Computed values

| formula | symmetry | functional | remark | energy of mixing ΔE_mix (reference states: SrPdZnGa and SrAgZnGa, both in space group R3m) [meV atom⁻¹] |
|---|---|---|---|---|
| Ga₃Zn₃PdAg₂Sr₃ | Cm | vdW-DF2 | doubtful | 5.267 |